Simulation summary

We ran PBEsol on the W_Nb defect in Mg4ZrNb3N8 (R-3m) (1 in 6) and found that its electronic density of states near the Fermi level (within about 0.4 eV) is 0.292 states/eV per atom. When Al substituting for Ru in LiAg3Ru2O6 (C2/m) (1 in 6) is calculated with HSE06, the electronic density of states near the Fermi level (within about 0.4 eV) is 0.080 states/eV per atom, the near-EF spin polarization is -99.66 %, the M_tot per cell is 11 μB and the maximum local spin moment is 1.549 μB. When Ti4CoCu3 (I4mm) is calculated with r2SCAN, the electronic density of states near the Fermi level (within about 0.4 eV) is 0.890 states/eV per atom. We ran LDA on VCu3 (I4/mmm) and found that its electronic density of states near the Fermi level (within about 0.4 eV) is 0.662 states/eV per atom.